{"compound": "B20Nb7Ti3", "space_group": "Pmmm", "method": "r2SCAN meta-GGA", "shear modulus [GPa]": 237, "Young's modulus [GPa]": 557}
{"compound": "As14Bi10O35", "space_group": "P1", "method": "r2SCAN meta-GGA", "shear modulus [GPa]": 19, "Young's modulus [GPa]": 45}
{"compound": "Bi4Nb10O36TcTe", "space_group": "P1", "method": "r2SCAN meta-GGA", "shear modulus [GPa]": 68, "Young's modulus [GPa]": 164}
{"compound": "Mo3Te10V2", "space_group": "C2/m", "method": "r²SCAN+D4", "shear modulus [GPa]": 19, "Young's modulus [GPa]": 47}
{"compound": "CoMnTi", "space_group": "Cmcm", "method": "r2SCAN meta-GGA", "shear modulus [GPa]": 87, "Young's modulus [GPa]": 214}
{"compound": "BeSb2Sr4Te2", "space_group": "P4_2/mmc", "method": "r²SCAN+rVV10", "shear modulus [GPa]": 24, "Young's modulus [GPa]": 59}
{"compound": "N32Nb3Ta3Ti26", "space_group": "R32", "method": "r2SCAN meta-GGA", "shear modulus [GPa]": 193, "Young's modulus [GPa]": 478}
{"compound": "CsLuN6Sc2Zr2", "space_group": "P-3m1", "method": "r2SCAN meta-GGA", "shear modulus [GPa]": 97, "Young's modulus [GPa]": 243}
{"compound": "Cl4Cs2Ge", "space_group": "Fmm2", "method": "r²SCAN+rVV10", "shear modulus [GPa]": 7, "Young's modulus [GPa]": 19}
{"compound": "Ba6Sr4La2Cu3O6N6", "space_group": "Immm", "method": "GGA-PBEsol", "shear modulus [GPa]": 36, "Young's modulus [GPa]": 94}
{"compound": "Cu2MgSiTe4", "space_group": "I-4", "method": "r²SCAN+rVV10", "shear modulus [GPa]": 22, "Young's modulus [GPa]": 58}
{"compound": "double perovskite NbO6SmSr2", "method": "r2SCAN meta-GGA", "shear modulus [GPa]": 71, "Young's modulus [GPa]": 183}
{"compound": "Ba4LaSbSe4", "space_group": "I4/m", "method": "r²SCAN+rVV10", "shear modulus [GPa]": 25, "Young's modulus [GPa]": 62}
{"compound": "AgO13Ta3V2", "space_group": "P1", "method": "r²SCAN+rVV10", "shear modulus [GPa]": 46, "Young's modulus [GPa]": 115}
{"compound": "Pd2Re", "space_group": "P-3m1", "method": "r2SCAN meta-GGA", "shear modulus [GPa]": 95, "Young's modulus [GPa]": 252}
{"compound": "Li2O16Sc2TeW3", "space_group": "P2", "method": "r2SCAN meta-GGA", "shear modulus [GPa]": 52, "Young's modulus [GPa]": 136}
{"compound": "C3Nb2Zr", "space_group": "Immm", "method": "r2SCAN meta-GGA", "shear modulus [GPa]": 202, "Young's modulus [GPa]": 489}
{"compound": "Hf10O21Sn", "space_group": "P-1", "method": "r2SCAN meta-GGA", "shear modulus [GPa]": 83, "Young's modulus [GPa]": 214}
{"compound": "Ba2Nb7O8Se2", "space_group": "I4/mmm", "method": "r2SCAN meta-GGA", "shear modulus [GPa]": 75, "Young's modulus [GPa]": 187}
{"compound": "Al3C5Zr3", "space_group": "P6_3/mmc", "method": "r2SCAN meta-GGA", "shear modulus [GPa]": 166, "Young's modulus [GPa]": 392, "observed": "shear modulus 157 GPa (ceramic), Young's modulus 374 GPa (ceramic)"}
{"compound": "MgBe3TeSe3", "space_group": "Pmn21", "method": "r2SCAN meta-GGA", "shear modulus [GPa]": 36, "Young's modulus [GPa]": 91}
{"compound": "alpha-Bi2O5Se", "method": "r²SCAN+rVV10", "shear modulus [GPa]": 25, "Young's modulus [GPa]": 65}
{"compound": "Nb3Re2Sn2", "space_group": "I4/mmm", "method": "r2SCAN meta-GGA", "shear modulus [GPa]": 73.8, "Young's modulus [GPa]": 191}
{"compound": "Zr2CO", "space_group": "Fd-3m", "method": "r2SCAN meta-GGA", "shear modulus [GPa]": 126, "Young's modulus [GPa]": 315}